DFT results

At the ωB97M-V//ωB97X-D3(BJ) level, the gas-phase ion-pair formation e⁻ + InMe(OEt) → InMe⁺ + OEt⁻ + e⁻ (remark: not checked against measurements) shows a thermodynamic threshold energy at 0 K of 7.63 eV.
At the r2SCAN + SOC + Boltzmann transport with a constant mean free path level, AuPb2 [I4/mcm] (r2SCAN structure) (remark: not checked against measurements) shows a [ρ(B) − ρ(0)]/ρ(0) (orbital, B ⊥ J, mean of three axes, Bλ = 100 T nm) of 1.6 %, a [ρ(B) − ρ(0)]/ρ(0) (orbital, B ⊥ J, mean of three axes, Bλ = 1000 T nm) of 45 %, a longitudinal Lorentz-force magnetoresistance Δρ/ρ_0 (three-axis mean, B × mean free path = 100 T nm) of 0.98 % and a longitudinal Lorentz-force magnetoresistance Δρ/ρ_0 (three-axis mean, B × mean free path = 1000 T nm) of 25 %.
At the HSE06 hybrid DFT level, a Si-centred dangling bond with O₂Si back-bonds near the interface of SiO₂ on Si(001), model #2 (0.9 Å into the amorphous SiO2 from interface 1, total charge 0, reaction: Si-H → bare Si + H on a nearby anion) (remark: one path at one site in one model; a route with other bond changes is lower; this method missed its lab check) shows a forward reaction barrier of 3.56 eV and a barrier height for the reverse reaction of 1.04 eV.
According to ωB97M-V//ωB97X-D3(BJ), gaseous SeHI (name: hydridoiodoselenium) (remark: not checked against measurements; probably a little low, as the bonds to iodine come out too short) has an electron affinity (vertical) of 0.78 eV and a vertical detachment energy (VDE) of the anion of 2.83 eV.
According to ωB97X-D3(BJ), gaseous PCl3⁻ (doublet, anion of: phosphorus trichloride) has a charge on the P atom from Hirshfeld population analysis (HPA) of 0.07 e, a lowest Hirshfeld (stockholder) charge at any one chlorine centre of -0.45 e, a most positive chlorine Hirshfeld atomic charge of -0.17 e, a P Hirshfeld spin population of 0.78, a minimum Hirshfeld spin population on any Cl atom of 0.06 and a highest Hirshfeld spin population among the chlorine atoms of 0.11.
According to ωB97X-D3(BJ), gaseous SeMe2⁺ (doublet, cation of: dimethylselenium) has a ZPE correction of 2.021 eV.
At the HSE06 hybrid DFT level, La on Ti's site in tetragonal BaTiO3 [P4mm] (remark: the perfect host is probably unstable at 0 K; not checked against measurements) shows an emission FWHM at room temperature for electron capture in charge state 0 of 0.71 eV.
According to r2SCAN+rVV10, the 180° domain wall on the (112̄0) plane in wurtzite Al₀.₉₁₇Y₀.₀₈₃N (the armchair inversion boundary, one random arrangement of 240 sites) has an a (single domain) of 3.161 angstrom and a unit-cell parameter c in the single-domain state of 5.036 angstrom.
According to r2SCAN+rVV10//rev-vdW-DF2, C₂H₅(ads) on IrAl(110), mixed Al–Ir termination (1.02 nm² cell) (remark: not checked against measurements) has an integral formation energy per adsorbate at 6.8 nm⁻², CH₄(g)/H₂(g) references of 1.30 eV, an integral formation energy per adsorbate at 7.8 nm⁻², CH₄(g)/H₂(g) references of 1.49 eV and an integral formation energy per adsorbate at 8.8 nm⁻², CH₄(g)/H₂(g) references of 1.78 eV.
According to rev-vdW-DF2, on Ru(101̄5), the step Ru(cyclo-CH₂CHCHCHCHCH)(CO)₃(a) → Ru(CO)₃(a) + cyclo-CH₂CHCHCHCHCH(a) (remark: this method missed its lab check) has a forward activation barrier from the adsorbed reactant of 0.35 eV.
At the PBEsol ΔSCF on r2SCAN+rVV10 geometries level, a C atom (in C2H6N; bonded to 3 H and N; one of 2 alike) of the adsorbed product of the step SiMe3* → SiMe2* + Me* (earlier: SiMe3(NMe2) dissociates at its bond to NMe2) on bare Co(0001) (coverage 1.19 per nm²) (remark: not checked against measurements; the product may have lower forms) shows a shift in carbon 1s binding energy, after adding the work function of the surface without adsorbate, from that of C bonded to 3 H and one N in N,N-dimethyltrimethylsilylamine vapour of -0.97 eV.
According to DD-PBE0 on HSE06 geometries, interstitial Au in diamond cubic Si [Fd-3m] (charge 0, spin 1/2, about Td symmetry) (remark: this charge is never the stable one; probably depends on the cell's size) has an integrated spin density summed over all Au sites of 0.12 electrons and an integrated spin density summed over all Si sites of 0.88 electrons.